Calculations on tetragonal Pt2MgY2 in P4/mbm with r2SCAN meta-GGA yield an absorption cross section per unit volume of a small sphere in water from 400 to 700 nm of 21 μm²/μm³ and an absorption cross section per unit volume of a small sphere in water from 700 to 1350 nm of 5.2 μm²/μm³.
With r2SCAN meta-GGA, we obtain for monoclinic NiCoTh2 in P21/m an absorption cross section per unit volume of a small sphere in water from 400 to 700 nm of 12 μm²/μm³ and an absorption cross section per unit volume of a small sphere in water from 700 to 1350 nm of 4.1 μm²/μm³.
Calculations on trigonal Ga2Ti8C3N3 in P-3m1 with r2SCAN meta-GGA yield an absorption cross section per unit volume of a small sphere in water from 400 to 700 nm of 16 μm²/μm³ and an absorption cross section per unit volume of a small sphere in water from 700 to 1350 nm of 4.5 μm²/μm³.
With r2SCAN meta-GGA, we obtain for monoclinic In2Ag3Sc4 in C2/m an absorption cross section per unit volume of a small sphere in water from 400 to 700 nm of 20 μm²/μm³ and an absorption cross section per unit volume of a small sphere in water from 700 to 1350 nm of 6.4 μm²/μm³.
With r2SCAN meta-GGA, we obtain for tetragonal Ga3InZn4La2 in P-4m2 an absorption cross section per unit volume of a small sphere in water from 400 to 700 nm of 12 μm²/μm³ and an absorption cross section per unit volume of a small sphere in water from 700 to 1350 nm of 5.2 μm²/μm³.
With r2SCAN meta-GGA, we obtain for epsilon-Ni3N an absorption cross section per unit volume of a small sphere in water from 400 to 700 nm of 15 μm²/μm³ and an absorption cross section per unit volume of a small sphere in water from 700 to 1350 nm of 5.0 μm²/μm³.
Calculations on tetragonal Sn3AgBa in I4mm with r2SCAN meta-GGA yield an absorption cross section per unit volume of a small sphere in water from 400 to 700 nm of 14 μm²/μm³ and an absorption cross section per unit volume of a small sphere in water from 700 to 1350 nm of 4.4 μm²/μm³.
With r2SCAN meta-GGA, we obtain for orthorhombic Zn4Au4Ca3 in Immm an absorption cross section per unit volume of a small sphere in water from 400 to 700 nm of 26 μm²/μm³ and an absorption cross section per unit volume of a small sphere in water from 700 to 1350 nm of 4.2 μm²/μm³.
With r2SCAN meta-GGA, we obtain for tetragonal Ga4Au3Ba2Ge in P-4m2 an absorption cross section per unit volume of a small sphere in water from 400 to 700 nm of 19 μm²/μm³ and an absorption cross section per unit volume of a small sphere in water from 700 to 1350 nm of 4.8 μm²/μm³.
With r2SCAN meta-GGA, we obtain for tetragonal Al4RhSrSi2 in P4/mmm an absorption cross section per unit volume of a small sphere in water from 400 to 700 nm of 12 μm²/μm³ and an absorption cross section per unit volume of a small sphere in water from 700 to 1350 nm of 5.3 μm²/μm³.
With r2SCAN meta-GGA, we obtain for hexagonal Ga3IrRh2Ti3 in P-62m an absorption cross section per unit volume of a small sphere in water from 400 to 700 nm of 9.2 μm²/μm³ and an absorption cross section per unit volume of a small sphere in water from 700 to 1350 nm of 3.7 μm²/μm³.
With r2SCAN meta-GGA, we obtain for MgRuSn in P4/nmm an absorption cross section per unit volume of a small sphere in water from 400 to 700 nm of 17 μm²/μm³ and an absorption cross section per unit volume of a small sphere in water from 700 to 1350 nm of 4.6 μm²/μm³.